Ru_Si^{×} in NbRu3Si2 [P4/mmm] (24-atom cell, from the pure elements) was studied in r²SCAN, where its formation energy E_f equals 2.58 eV.